RuSc<sub>6</sub>NaI<sub>12</sub> (P1, no. 1) / r2SCAN+rVV10 / G-modulus: 14 GPa / E: 34 GPa
AlZr3Ti5WO20 (P-1) / DD-r2SCANH with spin-orbit coupling / calculated band gap: 2.08 eV
W6GeSi (Pmma), (001) surface / r²SCAN (remark: on (001), O next to Si, H to Ge) / r²SCAN barrier height ΔE‡ for dissociating adsorbed H<sub>2</sub>O: 0.38 eV / r2SCAN saddle-point energy for H<sub>2</sub>O dissociation: 0 eV / r2SCAN energy of H<sub>2</sub>O fragments coadsorbed on neighboring sites: -1.24 eV
BeWN2 (R3m) / r²SCAN / G-modulus: 196 GPa / E: 485 GPa
TaGdCe<sub>2</sub>Rb<sub>8</sub>S<sub>12</sub> (C2, no. 5) / r2SCAN+rVV10 (remark: the magnetic order is undecided) / magnetic moment: 0.29 Bohr magnetons per atom
Sc<sub>8</sub>CaSiS<sub>10</sub> (P1, no. 1) / r²SCAN / density: 3.05 g/cm3 / decomposition energy (negative if stable): 59 meV/atom / cohesion energy: 5.48 eV/atom
Y<sub>4</sub>BaGe<sub>5</sub> (Cmcm, no. 63), (010) surface plane / r²SCAN / surface energy γ: 0.22 J m-2
K3AgMg4(AsO4)2(PO4)2·4H2O (P1) / HSE / V/N: 11.6 A^3/atom
Nb<sub>14</sub>Ba<sub>13</sub>O<sub>42</sub> (P-1, no. 2) / r²SCAN / magnetic moment: 0.00 Bohr magnetons per atom
Be<sub>3</sub>ZnCd<sub>4</sub>S<sub>8</sub> (P1, no. 1) / r2SCAN+rVV10 / compression modulus: 77 GPa
RhGeO<sub>4</sub> (Cmmm, no. 65) / r²SCAN / G-modulus: 115 GPa / E: 299 GPa
Tc3Ge5 (Pnna) / r²SCAN / magnetic moment: 0.12 Bohr magnetons per atom